Task: estimate the rSCAN result for GaAlNP in Pmm2, No. 25 (-0.5% biaxial strain parallel to (001)) (remark: doubtful).
Answer: electronic density of states near the Fermi level (within about 0.2 eV) 0.021 states/eV per atom

Q: What does r²SCAN give for a nanosheet of TaWS₂Se₂?
A: The electronic density of states near the Fermi level (within about 0.2 eV) is 0.399 states/eV per atom.

Q: What does GGA-PBE give for ZrMoGeSi3 in Amm2?
A: The electronic density of states near the Fermi level (within about 0.2 eV) is 0.399 states/eV per atom.

Q: What does GGA-PBEsol give for TaCo₂ in Fd-3m, No. 227?
A: The electronic density of states near the Fermi level (within about 0.2 eV) is 1.399 states/eV per atom, the spin polarization P close to the Fermi level is -16.43 % and the largest atomic spin magnetic moment is 0.305 Bohr magnetons.

Q: What does r²SCAN give for MnCo₇ in P4/mmm, No. 123?
A: The electronic density of states near the Fermi level (within about 0.2 eV) is 0.686 states/eV per atom, the spin polarization P close to the Fermi level is -52.63 % and the largest atomic spin magnetic moment is 3.027 Bohr magnetons.

Task: estimate the GGA-PBEsol result for TiNbGe₂Si₂ in F222, No. 22.
Answer: electronic density of states near the Fermi level (within about 0.2 eV) 0.280 states/eV per atom

Q: What does PBE+D3(BJ) give for VWS₂Se₂ in P3m1, No. 156?
A: The electronic density of states near the Fermi level (within about 0.2 eV) is 0.275 states/eV per atom, the spin polarization P close to the Fermi level is -38.37 % and the largest atomic spin magnetic moment is 0.733 Bohr magnetons.

Q: What does GGA-PBE give for CuGaO2 in P63/mmc (on the lattice of CuInO2) (remark: doubtful)?
A: The electronic density of states near the Fermi level (within about 0.2 eV) is 0.056 states/eV per atom.